r2SCAN+rVV10 gives rhombohedral bismuth monoxide (space group R-3m) a ρ of 8.51 g/cm³, an energy above the convex hull of competing phases of 377 meV/atom and a cohesive energy E_c of 3.41 eV atom⁻¹.
r2SCAN gives a (123)-oriented orthorhombic Fe5Al6 surface (space group Immm) a r²SCAN adsorption energy of Cl of -1.58 eV.
r2SCAN gives Li5Nb8O16 (space group P-3m1) a Wulff-shape surface energy Σγ_hkl A_hkl/ΣA_hkl of 0.56 J/m², a fractional area of the dominant set of symmetry-equivalent faces on the Wulff polyhedron of 68 %, an equilibrium crystal shape (ECS) flatness of 5.22, an elongation of the Wulff polyhedron of 1, a sphericity Ψ of the equilibrium particle shape of 0.61 and a formation energy at a particle size of 5 nm of -2.500 eV atom⁻¹.
r2SCAN gives tetragonal Co15Ru15In2Al28 (space group P4/mmm) a max. atomic moment of 1.02 Bohr magnetons, a magnetisation μ_0M of 0.00 T, an unsigned degree of spin polarisation at E_F of 0.00 % and a FM stabilisation energy against the most favourable competing order of -26 meV per magnetic atom.
r2SCAN gives trigonal Ba2GaTaO6 (space group P-3m1) a ρ of 7.59 g/cm³ and a cohesive energy E_c of 6.16 eV atom⁻¹.
r2SCAN predicts that orthorhombic NaPaO3 (space group Pnma) has a ρ of 6.92 g/cm³, an energy above the convex hull of competing phases of 10 meV/atom and a cohesive energy E_c of 6.50 eV atom⁻¹.
r2SCAN gives hexagonal GaTiV2N2 (space group P63/mmc) a bulk elastic modulus of 190 GPa.
HSE06 gives orthorhombic LiGeS2 (space group Pbam) a theoretical E_g^dir of 1.95 eV, a theoretical SOC-corrected band gap of 1.86 eV, a ρ of 2.73 g/cm³ and an energy above the convex hull of competing phases of 104 meV/atom.
r2SCAN gives La2Y68Hf3Mo11O144 (space group P-1) an atomic volume of 13.5 A^3/atom.
r2SCAN+U gives orthorhombic Sr2FeCrO5 (space group Pmc21) a ρ of 5.01 g/cm³ and an energy above the convex hull of competing phases of 21 meV/atom.
r2SCAN gives a (001)-oriented orthorhombic ZrSn2 surface (space group Fddd) a work function φ of 3.97 eV.
r2SCAN gives the (0001) surface of Zr3C2As2 (space group P63/mmc) a surface energy per unit area of 0.21 J/m².
optB88-vdW predicts that Li2H4TeO6 (space group C2/m) has an atomic volume of 8.5 A^3/atom.
r2SCAN gives trigonal BaCaSc6Au8Ge8 (space group P3) a theoretical energy gap of 0.00 eV.
r2SCAN predicts that the (0001) surface of Ti2Ir3Al (space group P-3m1) has a work function φ of 4.76 eV.
r2SCAN predicts that the (113) surface of YPt5Al (space group P4/mmm) has a surface energy per unit area of 1.73 J/m².